Simulation summary

According to WC, L12 PdCu₃ (space group Pm3̄m) (remark: doubtful: it includes the strain energy of another functional's geometry) has a ΔEf of -0.10 eV atom⁻¹.
According to PBE, Si₂CGe (space group P4̄m2) (-1% [110] uniaxial strain) (remark: doubtful) has a DOS near EF (about ±0.2 eV) of 0.091 states/eV per atom.
According to PBEsol, RuTiS4 (space group Cmmm) has a longest Ru–neighbour distance in the first coordination sphere of 2.349 angstrom.
At the MACE-MPA-0 (machine-learned potential) level, CuInSSe (space group Pmm2) (-1.5% uniaxial strain along [100]) shows a min. optical phonon freq. at Γ (imag. as negative) of 55.08 cm^-1.
According to PBE, Lu₂SSe₂ (space group P6̄m2) (in the unit cell of Y₂SSe₂) has a mean nearest-neighbour distance of 2.775 angstrom and a d_avg (Lu site to first-shell neighbours) of 2.843 angstrom.
According to GFN1-xTB (tight binding), GeSi₂N₄ (space group Pm) (+1.5% [010] uniaxial strain) has a ΔE vs. the undeformed cell of 2.398 meV atom⁻¹ and a uniaxial stress σ (positive in tension) of 4.388 GPa.
According to LDA, Ag₃Cu₃Sn₂ (space group Pmm2) ((100)-plane biaxial strain: +0.75%) has a length of lattice vector a of 4.428 angstrom, a lattice parameter b of 5.757 angstrom, a cell parameter along the c axis of 4.926 angstrom, a density ρ of 9.940 g/cc, a mean nearest-neighbour distance of 2.703 angstrom and a shortest Cu nearest-neighbour distance of 2.655 angstrom.
At the SevenNet-l3i5 (machine-learned potential) level, Fe5Co2MnPtNi (space group Pm) shows a ΔEf of -0.06 eV atom⁻¹.